Relaxed structures from a DFT study of Ir(CH2CHCH2)2(CH2CHCH) adsorbed on Ir(100)

They can include metastable forms and reference structures, such as a clean host or a free molecule. Learned potentials proposed many of the starting structures, and made any amorphous part.

A slab (C9H14Ir126), relaxed in rev-vdW-DF2 with the first 75 atoms held:
149
Lattice="13.643 0 0 0 13.643 0 0 0 25" pbc="T T F"
Ir 0 0 6
Ir 2.729 0 6
Ir 5.457 0 6
Ir 8.186 0 6
Ir 10.914 0 6
Ir 0 2.729 6
Ir 2.729 2.729 6
Ir 5.457 2.729 6
Ir 8.186 2.729 6
Ir 10.914 2.729 6
Ir 0 5.457 6
Ir 2.729 5.457 6
Ir 5.457 5.457 6
Ir 8.186 5.457 6
Ir 10.914 5.457 6
Ir 0 8.186 6
Ir 2.729 8.186 6
Ir 5.457 8.186 6
Ir 8.186 8.186 6
Ir 10.914 8.186 6
Ir 0 10.914 6
Ir 2.729 10.914 6
Ir 5.457 10.914 6
Ir 8.186 10.914 6
Ir 10.914 10.914 6
Ir 1.364 1.364 7.929
Ir 4.093 1.364 7.929
Ir 6.822 1.364 7.929
Ir 9.55 1.364 7.929
Ir 12.279 1.364 7.929
Ir 1.364 4.093 7.929
Ir 4.093 4.093 7.929
Ir 6.822 4.093 7.929
Ir 9.55 4.093 7.929
Ir 12.279 4.093 7.929
Ir 1.364 6.822 7.929
Ir 4.093 6.822 7.929
Ir 6.822 6.822 7.929
Ir 9.55 6.822 7.929
Ir 12.279 6.822 7.929
Ir 1.364 9.55 7.929
Ir 4.093 9.55 7.929
Ir 6.822 9.55 7.929
Ir 9.55 9.55 7.929
Ir 12.279 9.55 7.929
Ir 1.364 12.279 7.929
Ir 4.093 12.279 7.929
Ir 6.822 12.279 7.929
Ir 9.55 12.279 7.929
Ir 12.279 12.279 7.929
Ir 0 0 9.859
Ir 2.729 0 9.859
Ir 5.457 0 9.859
Ir 8.186 0 9.859
Ir 10.914 0 9.859
Ir 0 2.729 9.859
Ir 2.729 2.729 9.859
Ir 5.457 2.729 9.859
Ir 8.186 2.729 9.859
Ir 10.914 2.729 9.859
Ir 0 5.457 9.859
Ir 2.729 5.457 9.859
Ir 5.457 5.457 9.859
Ir 8.186 5.457 9.859
Ir 10.914 5.457 9.859
Ir 0 8.186 9.859
Ir 2.729 8.186 9.859
Ir 5.457 8.186 9.859
Ir 8.186 8.186 9.859
Ir 10.914 8.186 9.859
Ir 0 10.914 9.859
Ir 2.729 10.914 9.859
Ir 5.457 10.914 9.859
Ir 8.186 10.914 9.859
Ir 10.914 10.914 9.859
Ir 1.37 1.361 11.805
Ir 4.11 1.364 11.832
Ir 6.825 1.361 11.795
Ir 9.561 1.367 11.841
Ir 1.371 4.093 11.801
Ir 4.1 4.087 11.812
Ir 6.809 4.115 11.784
Ir 9.551 4.08 11.829
Ir 12.285 4.093 11.813
Ir 1.369 6.825 11.793
Ir 4.085 6.826 11.8
Ir 6.816 6.831 11.794
Ir 9.561 6.81 11.812
Ir 12.278 6.809 11.814
Ir 1.369 9.549 11.797
Ir 4.089 9.549 11.802
Ir 6.822 9.547 11.8
Ir 9.56 9.542 11.816
Ir 12.278 9.548 11.817
Ir 1.372 12.285 11.806
Ir 4.096 12.284 11.819
Ir 6.803 12.267 11.794
Ir 9.561 12.29 11.832
Ir 12.278 12.286 11.826
Ir 12.249 1.364 11.85
Ir 0.019 0.002 13.63
Ir 0.015 2.728 13.616
Ir 2.715 2.732 13.624
Ir 0.032 5.465 13.618
Ir 2.73 5.462 13.623
Ir 5.448 5.488 13.614
Ir 8.158 5.478 13.61
Ir 0.008 8.183 13.624
Ir 2.727 8.188 13.625
Ir 5.457 8.19 13.621
Ir 8.18 8.184 13.625
Ir 10.917 8.174 13.626
Ir 0.031 10.907 13.613
Ir 2.736 10.914 13.625
Ir 5.453 10.899 13.622
Ir 8.168 10.895 13.607
Ir 2.737 13.641 13.636
Ir 5.395 2.763 13.692
Ir 8.125 2.768 13.67
Ir 10.938 2.761 13.747
Ir 10.908 5.495 13.686
Ir 10.928 10.9 13.66
Ir 5.493 13.638 13.72
Ir 8.166 13.606 13.675
Ir 10.927 13.576 13.802
C 6.865 0.115 15.324
H 5.677 2.646 15.443
C 6.925 2.627 15.425
Ir 9.507 1.391 15.546
C 11.085 3.909 15.552
H 10.976 5.074 15.564
C 11.104 11.181 15.742
H 12.098 3.74 15.944
C 11.066 12.658 15.878
C 7.312 1.327 16.031
H 6.83 12.86 15.953
H 7.101 3.507 16.057
H 12.054 10.727 16.061
H 10.247 10.666 16.2
H 12.036 13.097 16.155
C 10.005 3.339 16.401
H 9.102 3.948 16.504
H 9.027 12.588 16.564
C 9.908 13.245 16.609
H 7.276 1.277 17.133
C 10.263 2.304 17.342
H 11.298 1.991 17.521
H 10.155 13.461 17.659
H 9.592 2.174 18.195

A slab (C9H14Ir126), relaxed in rev-vdW-DF2 with the first 75 atoms held:
149
Lattice="13.643 0 0 0 13.643 0 0 0 25" pbc="T T F"
Ir 0 0 6
Ir 2.729 0 6
Ir 5.457 0 6
Ir 8.186 0 6
Ir 10.914 0 6
Ir 0 2.729 6
Ir 2.729 2.729 6
Ir 5.457 2.729 6
Ir 8.186 2.729 6
Ir 10.914 2.729 6
Ir 0 5.457 6
Ir 2.729 5.457 6
Ir 5.457 5.457 6
Ir 8.186 5.457 6
Ir 10.914 5.457 6
Ir 0 8.186 6
Ir 2.729 8.186 6
Ir 5.457 8.186 6
Ir 8.186 8.186 6
Ir 10.914 8.186 6
Ir 0 10.914 6
Ir 2.729 10.914 6
Ir 5.457 10.914 6
Ir 8.186 10.914 6
Ir 10.914 10.914 6
Ir 1.364 1.364 7.929
Ir 4.093 1.364 7.929
Ir 6.822 1.364 7.929
Ir 9.55 1.364 7.929
Ir 12.279 1.364 7.929
Ir 1.364 4.093 7.929
Ir 4.093 4.093 7.929
Ir 6.822 4.093 7.929
Ir 9.55 4.093 7.929
Ir 12.279 4.093 7.929
Ir 1.364 6.822 7.929
Ir 4.093 6.822 7.929
Ir 6.822 6.822 7.929
Ir 9.55 6.822 7.929
Ir 12.279 6.822 7.929
Ir 1.364 9.55 7.929
Ir 4.093 9.55 7.929
Ir 6.822 9.55 7.929
Ir 9.55 9.55 7.929
Ir 12.279 9.55 7.929
Ir 1.364 12.279 7.929
Ir 4.093 12.279 7.929
Ir 6.822 12.279 7.929
Ir 9.55 12.279 7.929
Ir 12.279 12.279 7.929
Ir 0 0 9.859
Ir 2.729 0 9.859
Ir 5.457 0 9.859
Ir 8.186 0 9.859
Ir 10.914 0 9.859
Ir 0 2.729 9.859
Ir 2.729 2.729 9.859
Ir 5.457 2.729 9.859
Ir 8.186 2.729 9.859
Ir 10.914 2.729 9.859
Ir 0 5.457 9.859
Ir 2.729 5.457 9.859
Ir 5.457 5.457 9.859
Ir 8.186 5.457 9.859
Ir 10.914 5.457 9.859
Ir 0 8.186 9.859
Ir 2.729 8.186 9.859
Ir 5.457 8.186 9.859
Ir 8.186 8.186 9.859
Ir 10.914 8.186 9.859
Ir 0 10.914 9.859
Ir 2.729 10.914 9.859
Ir 5.457 10.914 9.859
Ir 8.186 10.914 9.859
Ir 10.914 10.914 9.859
Ir 1.364 1.364 11.818
Ir 4.102 1.359 11.802
Ir 6.838 1.373 11.825
Ir 9.55 1.36 11.816
Ir 12.278 1.389 11.847
Ir 1.351 4.08 11.833
Ir 4.103 4.093 11.797
Ir 6.828 4.089 11.81
Ir 9.559 4.088 11.813
Ir 12.291 4.074 11.831
Ir 1.359 6.822 11.817
Ir 4.094 6.827 11.8
Ir 6.816 6.824 11.799
Ir 9.54 6.838 11.792
Ir 12.274 6.822 11.809
Ir 1.345 9.531 11.835
Ir 4.09 9.549 11.809
Ir 9.567 9.54 11.817
Ir 6.819 9.555 11.806
Ir 12.28 9.551 11.821
Ir 1.37 12.273 11.799
Ir 4.097 12.271 11.798
Ir 6.815 12.276 11.8
Ir 9.543 12.277 11.795
Ir 12.279 12.28 11.795
Ir 2.764 2.727 13.61
Ir 5.452 2.729 13.625
Ir 10.902 5.448 13.609
Ir 2.755 5.458 13.615
Ir 5.459 5.461 13.626
Ir 8.178 5.487 13.612
Ir 2.746 8.184 13.63
Ir 5.459 8.185 13.625
Ir 8.17 8.192 13.621
Ir 0 10.939 13.625
Ir 2.728 10.914 13.628
Ir 5.456 10.916 13.627
Ir 8.185 10.913 13.624
Ir 10.909 10.937 13.62
Ir 2.74 13.628 13.62
Ir 5.457 13.639 13.627
Ir 8.181 13.616 13.621
Ir 10.912 13.624 13.619
Ir 13.64 13.617 13.616
Ir 8.14 2.741 13.686
Ir 0.026 5.463 13.676
Ir 10.838 8.194 13.682
Ir 0.057 2.675 13.787
Ir 10.894 2.724 13.754
Ir 0.038 8.199 13.766
H 8.607 2.961 15.499
C 12.3 8.162 15.519
C 9.753 2.633 15.556
Ir 12.178 4.299 15.629
H 11.315 7.589 15.566
C 13.581 5.882 15.701
C 0.72 2.301 15.829
C 13.456 7.341 15.805
H 1.015 1.244 15.888
H 9.726 1.587 15.883
H 1.583 2.952 16.042
H 12.256 9.13 16.02
H 9.72 5.507 16.086
H 0.855 5.558 16.214
H 0.573 7.824 16.431
C 10.405 3.489 16.587
C 13.194 2.625 16.652
C 10.399 4.912 16.706
H 12.474 1.809 16.782
H 10.669 2.922 17.487
C 13.126 3.757 17.513
H 0.396 4.32 17.712
H 10.613 5.344 17.688
H 12.417 3.752 18.345

A slab (C9H14Ir126), relaxed in rev-vdW-DF2 with the first 75 atoms held:
149
Lattice="13.643 0 0 0 13.643 0 0 0 25" pbc="T T F"
Ir 0 0 6
Ir 2.729 0 6
Ir 5.457 0 6
Ir 8.186 0 6
Ir 10.914 0 6
Ir 0 2.729 6
Ir 2.729 2.729 6
Ir 5.457 2.729 6
Ir 8.186 2.729 6
Ir 10.914 2.729 6
Ir 0 5.457 6
Ir 2.729 5.457 6
Ir 5.457 5.457 6
Ir 8.186 5.457 6
Ir 10.914 5.457 6
Ir 0 8.186 6
Ir 2.729 8.186 6
Ir 5.457 8.186 6
Ir 8.186 8.186 6
Ir 10.914 8.186 6
Ir 0 10.914 6
Ir 2.729 10.914 6
Ir 5.457 10.914 6
Ir 8.186 10.914 6
Ir 10.914 10.914 6
Ir 1.364 1.364 7.929
Ir 4.093 1.364 7.929
Ir 6.822 1.364 7.929
Ir 9.55 1.364 7.929
Ir 12.279 1.364 7.929
Ir 1.364 4.093 7.929
Ir 4.093 4.093 7.929
Ir 6.822 4.093 7.929
Ir 9.55 4.093 7.929
Ir 12.279 4.093 7.929
Ir 1.364 6.822 7.929
Ir 4.093 6.822 7.929
Ir 6.822 6.822 7.929
Ir 9.55 6.822 7.929
Ir 12.279 6.822 7.929
Ir 1.364 9.55 7.929
Ir 4.093 9.55 7.929
Ir 6.822 9.55 7.929
Ir 9.55 9.55 7.929
Ir 12.279 9.55 7.929
Ir 1.364 12.279 7.929
Ir 4.093 12.279 7.929
Ir 6.822 12.279 7.929
Ir 9.55 12.279 7.929
Ir 12.279 12.279 7.929
Ir 0 0 9.859
Ir 2.729 0 9.859
Ir 5.457 0 9.859
Ir 8.186 0 9.859
Ir 10.914 0 9.859
Ir 0 2.729 9.859
Ir 2.729 2.729 9.859
Ir 5.457 2.729 9.859
Ir 8.186 2.729 9.859
Ir 10.914 2.729 9.859
Ir 0 5.457 9.859
Ir 2.729 5.457 9.859
Ir 5.457 5.457 9.859
Ir 8.186 5.457 9.859
Ir 10.914 5.457 9.859
Ir 0 8.186 9.859
Ir 2.729 8.186 9.859
Ir 5.457 8.186 9.859
Ir 8.186 8.186 9.859
Ir 10.914 8.186 9.859
Ir 0 10.914 9.859
Ir 2.729 10.914 9.859
Ir 5.457 10.914 9.859
Ir 8.186 10.914 9.859
Ir 10.914 10.914 9.859
Ir 4.09 1.35 11.815
Ir 1.375 1.351 11.812
Ir 6.828 1.373 11.794
Ir 9.546 1.37 11.8
Ir 12.277 1.373 11.799
Ir 1.364 4.088 11.815
Ir 4.085 4.088 11.812
Ir 6.805 4.109 11.826
Ir 9.541 4.092 11.805
Ir 12.283 4.095 11.805
Ir 1.373 6.84 11.828
Ir 4.1 6.826 11.803
Ir 6.821 6.815 11.805
Ir 9.547 6.817 11.801
Ir 12.283 6.819 11.808
Ir 12.282 9.546 11.819
Ir 4.066 9.561 11.825
Ir 6.831 9.552 11.789
Ir 9.556 9.554 11.81
Ir 1.367 12.258 11.839
Ir 4.099 12.283 11.809
Ir 6.835 12.283 11.798
Ir 9.563 12.269 11.817
Ir 12.274 12.293 11.794
Ir 1.358 9.549 11.853
Ir 5.49 0.006 13.615
Ir 8.191 0.006 13.624
Ir 10.907 0.026 13.617
Ir 13.619 0.022 13.615
Ir 2.726 2.723 13.626
Ir 5.459 2.71 13.626
Ir 8.184 2.727 13.628
Ir 10.914 2.734 13.623
Ir 13.64 2.727 13.627
Ir 10.914 5.444 13.622
Ir 13.641 5.448 13.622
Ir 8.198 5.46 13.633
Ir 5.496 8.221 13.597
Ir 8.181 8.185 13.621
Ir 10.879 8.152 13.617
Ir 5.481 10.924 13.607
Ir 8.178 10.914 13.624
Ir 2.722 0.04 13.688
Ir 5.486 5.437 13.681
Ir 2.722 5.463 13.658
Ir 13.567 8.164 13.731
Ir 10.865 10.924 13.685
Ir 13.602 10.947 13.706
Ir 2.82 8.152 13.755
Ir 2.77 10.922 13.751
H 4.875 5.776 15.502
C 3.713 5.926 15.46
H 11.245 10.688 15.451
C 12.454 10.868 15.486
C 2.953 12.078 15.541
Ir 1.413 9.493 15.606
H 2.782 13.237 15.555
C 3.418 7.379 15.713
C 13.199 8.436 15.704
H 3.984 11.956 15.9
H 4.307 7.963 16.005
H 12.497 11.822 16.027
H 3.341 5.205 16.206
H 13.137 7.551 16.346
C 12.964 9.717 16.281
C 1.938 11.465 16.435
H 1.469 6.91 16.478
C 2.22 7.711 16.538
H 1.018 12.035 16.589
C 2.284 10.428 17.343
H 12.824 9.772 17.371
H 3.338 10.15 17.45
H 2.46 7.927 17.589
H 1.675 10.271 18.237

A slab (C9H14Ir126), relaxed in rev-vdW-DF2 with the first 75 atoms held:
149
Lattice="13.643 0 0 0 13.643 0 0 0 25" pbc="T T F"
Ir 0 0 6
Ir 2.729 0 6
Ir 5.457 0 6
Ir 8.186 0 6
Ir 10.914 0 6
Ir 0 2.729 6
Ir 2.729 2.729 6
Ir 5.457 2.729 6
Ir 8.186 2.729 6
Ir 10.914 2.729 6
Ir 0 5.457 6
Ir 2.729 5.457 6
Ir 5.457 5.457 6
Ir 8.186 5.457 6
Ir 10.914 5.457 6
Ir 0 8.186 6
Ir 2.729 8.186 6
Ir 5.457 8.186 6
Ir 8.186 8.186 6
Ir 10.914 8.186 6
Ir 0 10.914 6
Ir 2.729 10.914 6
Ir 5.457 10.914 6
Ir 8.186 10.914 6
Ir 10.914 10.914 6
Ir 1.364 1.364 7.929
Ir 4.093 1.364 7.929
Ir 6.822 1.364 7.929
Ir 9.55 1.364 7.929
Ir 12.279 1.364 7.929
Ir 1.364 4.093 7.929
Ir 4.093 4.093 7.929
Ir 6.822 4.093 7.929
Ir 9.55 4.093 7.929
Ir 12.279 4.093 7.929
Ir 1.364 6.822 7.929
Ir 4.093 6.822 7.929
Ir 6.822 6.822 7.929
Ir 9.55 6.822 7.929
Ir 12.279 6.822 7.929
Ir 1.364 9.55 7.929
Ir 4.093 9.55 7.929
Ir 6.822 9.55 7.929
Ir 9.55 9.55 7.929
Ir 12.279 9.55 7.929
Ir 1.364 12.279 7.929
Ir 4.093 12.279 7.929
Ir 6.822 12.279 7.929
Ir 9.55 12.279 7.929
Ir 12.279 12.279 7.929
Ir 0 0 9.859
Ir 2.729 0 9.859
Ir 5.457 0 9.859
Ir 8.186 0 9.859
Ir 10.914 0 9.859
Ir 0 2.729 9.859
Ir 2.729 2.729 9.859
Ir 5.457 2.729 9.859
Ir 8.186 2.729 9.859
Ir 10.914 2.729 9.859
Ir 0 5.457 9.859
Ir 2.729 5.457 9.859
Ir 5.457 5.457 9.859
Ir 8.186 5.457 9.859
Ir 10.914 5.457 9.859
Ir 0 8.186 9.859
Ir 2.729 8.186 9.859
Ir 5.457 8.186 9.859
Ir 8.186 8.186 9.859
Ir 10.914 8.186 9.859
Ir 0 10.914 9.859
Ir 2.729 10.914 9.859
Ir 5.457 10.914 9.859
Ir 8.186 10.914 9.859
Ir 10.914 10.914 9.859
Ir 1.367 1.37 11.8
Ir 4.096 1.368 11.827
Ir 6.825 1.358 11.796
Ir 9.56 1.391 11.81
Ir 12.262 1.371 11.834
Ir 1.37 4.101 11.804
Ir 4.105 4.09 11.832
Ir 6.829 4.086 11.831
Ir 9.564 4.082 11.846
Ir 12.279 4.097 11.822
Ir 1.371 6.828 11.798
Ir 4.093 6.817 11.809
Ir 6.819 6.819 11.8
Ir 9.551 6.833 11.803
Ir 12.284 6.835 11.803
Ir 4.088 9.547 11.809
Ir 6.817 9.545 11.804
Ir 1.359 9.551 11.809
Ir 9.562 9.561 11.826
Ir 12.268 9.57 11.841
Ir 1.366 12.277 11.801
Ir 4.089 12.281 11.824
Ir 6.783 12.255 11.789
Ir 9.553 12.28 11.798
Ir 12.285 12.27 11.814
Ir 2.708 0.001 13.627
Ir 10.916 0.015 13.642
Ir 0.031 2.728 13.617
Ir 2.719 2.73 13.634
Ir 0.011 5.474 13.622
Ir 2.729 5.458 13.631
Ir 5.463 5.475 13.637
Ir 8.185 5.48 13.629
Ir 10.917 5.502 13.617
Ir 0.001 8.188 13.63
Ir 2.726 8.185 13.629
Ir 5.456 8.183 13.628
Ir 8.183 8.186 13.627
Ir 10.913 8.191 13.636
Ir 0.015 10.923 13.633
Ir 2.725 10.913 13.63
Ir 5.449 10.895 13.631
Ir 8.155 10.91 13.606
Ir 0.008 13.64 13.626
Ir 8.193 13.606 13.578
Ir 5.468 -0.001 13.672
Ir 5.486 2.701 13.692
Ir 8.177 2.725 13.712
Ir 10.883 10.982 13.721
Ir 10.967 2.777 13.783
Ir 9.396 1.085 15.567
C 5.705 0.58 15.713
C 6.202 1.978 15.708
C 7.644 2.317 15.69
C 11.385 3.346 15.826
C 10.684 11.488 15.818
H 12.439 3.654 15.892
H 4.7 0.5 16.15
H 10.724 4.191 16.078
H 10.01 10.675 16.134
H 11.71 11.268 16.149
H 6.393 13.495 16.157
H 5.603 2.675 16.318
H 7.835 3.219 16.291
H 8.121 12.375 16.348
C 10.235 12.781 16.453
C 11.081 2.135 16.593
H 11.904 1.422 16.696
C 8.867 13.043 16.796
H 11.001 13.187 17.123
C 9.945 2.031 17.442
H 9.364 2.933 17.651
H 8.616 13.373 17.808
H 9.973 1.314 18.267

A slab (C9H14Ir126), relaxed in rev-vdW-DF2 with the first 75 atoms held:
149
Lattice="13.643 0 0 0 13.643 0 0 0 25" pbc="T T F"
Ir 0 0 6
Ir 2.729 0 6
Ir 5.457 0 6
Ir 8.186 0 6
Ir 10.914 0 6
Ir 0 2.729 6
Ir 2.729 2.729 6
Ir 5.457 2.729 6
Ir 8.186 2.729 6
Ir 10.914 2.729 6
Ir 0 5.457 6
Ir 2.729 5.457 6
Ir 5.457 5.457 6
Ir 8.186 5.457 6
Ir 10.914 5.457 6
Ir 0 8.186 6
Ir 2.729 8.186 6
Ir 5.457 8.186 6
Ir 8.186 8.186 6
Ir 10.914 8.186 6
Ir 0 10.914 6
Ir 2.729 10.914 6
Ir 5.457 10.914 6
Ir 8.186 10.914 6
Ir 10.914 10.914 6
Ir 1.364 1.364 7.929
Ir 4.093 1.364 7.929
Ir 6.822 1.364 7.929
Ir 9.55 1.364 7.929
Ir 12.279 1.364 7.929
Ir 1.364 4.093 7.929
Ir 4.093 4.093 7.929
Ir 6.822 4.093 7.929
Ir 9.55 4.093 7.929
Ir 12.279 4.093 7.929
Ir 1.364 6.822 7.929
Ir 4.093 6.822 7.929
Ir 6.822 6.822 7.929
Ir 9.55 6.822 7.929
Ir 12.279 6.822 7.929
Ir 1.364 9.55 7.929
Ir 4.093 9.55 7.929
Ir 6.822 9.55 7.929
Ir 9.55 9.55 7.929
Ir 12.279 9.55 7.929
Ir 1.364 12.279 7.929
Ir 4.093 12.279 7.929
Ir 6.822 12.279 7.929
Ir 9.55 12.279 7.929
Ir 12.279 12.279 7.929
Ir 0 0 9.859
Ir 2.729 0 9.859
Ir 5.457 0 9.859
Ir 8.186 0 9.859
Ir 10.914 0 9.859
Ir 0 2.729 9.859
Ir 2.729 2.729 9.859
Ir 5.457 2.729 9.859
Ir 8.186 2.729 9.859
Ir 10.914 2.729 9.859
Ir 0 5.457 9.859
Ir 2.729 5.457 9.859
Ir 5.457 5.457 9.859
Ir 8.186 5.457 9.859
Ir 10.914 5.457 9.859
Ir 0 8.186 9.859
Ir 2.729 8.186 9.859
Ir 5.457 8.186 9.859
Ir 8.186 8.186 9.859
Ir 10.914 8.186 9.859
Ir 0 10.914 9.859
Ir 2.729 10.914 9.859
Ir 5.457 10.914 9.859
Ir 8.186 10.914 9.859
Ir 10.914 10.914 9.859
Ir 1.364 1.363 11.823
Ir 4.094 1.362 11.824
Ir 6.814 1.359 11.832
Ir 9.547 1.367 11.808
Ir 12.278 1.364 11.81
Ir 1.361 4.09 11.801
Ir 4.09 4.094 11.8
Ir 6.82 4.086 11.799
Ir 9.553 4.087 11.8
Ir 12.273 4.085 11.795
Ir 1.363 6.818 11.815
Ir 6.817 6.824 11.818
Ir 9.548 6.822 11.815
Ir 12.275 6.815 11.804
Ir 1.379 9.539 11.823
Ir 4.103 9.533 11.84
Ir 6.815 9.537 11.83
Ir 9.552 9.546 11.819
Ir 12.275 9.547 11.802
Ir 1.347 12.296 11.801
Ir 4.087 12.276 11.798
Ir 6.832 12.299 11.793
Ir 9.554 12.279 11.801
Ir 12.275 12.281 11.8
Ir 4.088 6.862 11.869
Ir 10.912 -0.001 13.627
Ir 13.624 -0.001 13.63
Ir 2.725 2.743 13.626
Ir 5.452 2.748 13.634
Ir 8.184 2.724 13.629
Ir 10.914 2.729 13.628
Ir 13.639 2.731 13.628
Ir 2.723 5.44 13.622
Ir 5.457 5.438 13.624
Ir 8.191 5.426 13.611
Ir 13.634 5.441 13.622
Ir 10.918 5.451 13.625
Ir 10.924 8.181 13.626
Ir 13.612 8.187 13.613
Ir 2.703 10.906 13.622
Ir 8.203 10.936 13.615
Ir 10.92 10.915 13.627
Ir 13.636 10.921 13.619
Ir 8.204 13.641 13.633
Ir 8.192 8.168 13.669
Ir 5.494 10.96 13.657
Ir 2.722 13.627 13.666
Ir 5.428 13.629 13.688
Ir 5.53 8.145 13.798
Ir 2.656 8.176 13.805
Ir 4.158 9.734 15.532
C 7.853 7.875 15.737
C 5.138 11.585 15.657
C 4.655 12.98 15.704
C 3.218 13.337 15.715
C 1.989 7.848 15.859
C 6.374 7.917 15.889
H 1.005 8.348 15.939
H 1.869 6.762 15.965
H 8.297 6.908 16.02
H 5.923 6.939 16.113
H 2.556 12.556 16.111
H 3.027 0.665 16.193
H 8.375 8.704 16.235
H 6.1 11.519 16.186
H 5.292 0 16.313
C 5.812 9.046 16.671
C 2.991 8.411 16.778
H 6.551 9.848 16.805
H 2.019 10.334 17.117
H 3.638 7.682 17.277
C 2.93 9.749 17.284
H 5.437 8.731 17.658
H 3.473 9.995 18.2
